DFT results

compound, symmetry, case, theory, remark, result, experimental value
MgCdIn4S8, F-43m, cell parameters taken from MgCdIn4Se8, DFT (LDA), -, calculated bandgap energy 0.66 eV, -
calcite-type ZnCO3, -, -, DFT-PBE, -, calculated bandgap energy 3.69 eV, -
Zn2GeSiN4, P2_1, -1.5% (001) biaxial strain, DFT-PBEsol, doubtful, directionally averaged hole effective mass (harmonic mean) 0.760 mₑ, -
rock-salt TaC, Fm-3m, -, DFT-PBE, -, DOS at the Fermi level 0.321 states/eV per atom; average band velocity magnitude at EF 9.660 10⁵ m/s, -
α-quartz SiO2, P3_221, -, GW (G0W0@PBE), -, calculated bandgap energy 8.83 eV, "band gap = 9.0 eV (quartz, approximate)"
CuMgO2, P-6m2, -, PBE+D3(BJ), -, volume 10.9 Å^3/atom, -
CdZn2O3, Cm, "+3% uniaxial strain along [100], other dimensions held", DFT-PBEsol, doubtful: the gap is so narrow that the bands may be crossed or inverted, calculated smallest direct gap 0.117 eV, -
MgFeNi2B2, C222, -, DFT-PBE, -, unit-cell edge length a 4.904 Å; b 8.522 Å; lattice parameter c 8.745 Å, -
YSc2InN4, Pmm2, +1% biaxial strain in the (001) plane, PET-OMAD-S (machine-learned potential), -, strain energy per atom 2.899 meV/atom; mean in-plane stress (negative in compression) 3.731 GPa, -
InAlN2, P3m1, +2.25% [1-100] uniaxial strain, DFT-PBEsol, -, CBM effective mass 0.14 mₑ, -
Sc2O3, R3m, -, rigid-ion Morse (force field), -, E − E(Pna21) 72.60 meV/atom, -
Sr2ScTaO6, C2/c, -, PBE0, -, calculated bandgap energy 5.80 eV, -
YLuTa2O8, P2, +1% biaxial strain in the (001) plane, DFT-PBEsol, -, strain energy per atom 1.742 meV/atom; mean in-plane stress (negative in compression) 2.579 GPa, -
FeO, Fm-3m, -, DFT-r2SCAN, -, magnetic moment 2.00 μB per atom, -
PbSn, Pm-3m, -, DFT-PBEsol, -, crystallographic density Dx 9.725 g/cc; mean NN distance 3.306 Å; unit-cell edge length a 3.818 Å; closest interatomic contact involving lead 3.306 Å, -
Bi2Te, P-3m1, +1.5% (0001) biaxial strain, GFN1-xTB (tight binding), -, volume 31.8 Å^3/atom, -
ZrHfSe4, Pmmn, -, DFT-PBE, -, volume 24.4 Å^3/atom, -
CsBiF4, R-3m, -, DFT-r2SCAN, -, calculated smallest direct gap 5.184 eV, -
tausonite (SrTiO3), -, -, MACE-MPA-0 (machine-learned potential), -, E − E(P63/mmc) -41.98 meV/atom, -
ZrTa4C5, R-3m, +0.8% [0001] uniaxial strain, DFT-r2SCAN, -, unit-cell edge length a 3.183 Å; lattice parameter c 39.42 Å; crystallographic density Dx 12.61 g/cc; mean NN distance 2.246 Å; smallest first-neighbour distance of tantalum 2.231 Å; distance from tantalum to the furthest atom in its first coordination sphere 2.251 Å, -
NbV2In, Ama2, -0.75% biaxial strain in the (001) plane, revTPSS, -, D(E) averaged from about 0.2 eV below to about 0.2 eV above EF 1.199 states/eV per atom, -
TaNbP2, Pmm2, +1% [100] uniaxial strain, DFT-PBEsol, -, unit-cell edge length a 3.318 Å; b 3.309 Å; lattice parameter c 5.678 Å; crystallographic density Dx 8.945 g/cc; mean NN distance 2.519 Å; smallest first-neighbour distance of phosphorus 2.517 Å, -
Ba2GaTaO6, Fm-3m, -, DFT-r2SCAN, -, formation energy -3.05 eV atom⁻¹, -
Ca2SrSnF8, P4mm, -, PBE+D3, -, CBM effective mass 1.24 mₑ, -